1. rhombohedral BiCrBPTe6 in R3: r²SCAN+rVV10 largest atomic moment 3.09 μB, magnetisation 0.12 T, lead of parallel spins over the best other order 6 meV per magnetic atom
2. monoclinic BeNiAlO4 in P21/c: HSE06 largest atomic moment 0.89 μB, magnetisation 0.00 T, lead of parallel spins over the best other order -186 meV per magnetic atom
3. monoclinic AlCO4 in Pm: r²SCAN+rVV10 (remark: the magnetic order is undecided) largest atomic moment 0.57 μB, magnetisation 0.06 T, lead of parallel spins over the best other order 0.0 meV per magnetic atom
4. Cu3NiAl4Se8 in P-4: r²SCAN largest atomic moment 0.86 μB, magnetisation 0.00 T, lead of parallel spins over the best other order -1 meV per magnetic atom
5. orthorhombic MgCoSnS3 in Pnma: r²SCAN largest atomic moment 2.33 μB, magnetisation 0.00 T, lead of parallel spins over the best other order -59.5 meV per magnetic atom
6. triclinic Cu15O12(AsO4)2 in P1: r²SCAN largest atomic moment 0.61 μB, magnetisation 0.00 T, lead of parallel spins over the best other order -41 meV per magnetic atom
7. monoclinic Ni2Te3O8 in C2/c: r²SCAN+U largest atomic moment 1.70 μB, magnetisation 0.00 T, lead of parallel spins over the best other order -8 meV per magnetic atom
8. Sm4EuNi3C in Pmmm: r²SCAN (remark: 4f moments left out) largest atomic moment 6.86 μB, magnetisation 0.00 T, size of the spin polarisation at Fermi level 0.00 %, lead of parallel spins over the best other order -14 meV per magnetic atom